Ti2Rh4SiGe in Cmmm | HISS (remark: doubtful: the cell and its end members may not have kept one structure) | energy of mixing from TiRh2Si and TiRh2Ge in the I4/mmm structure: 1.592 meV/atom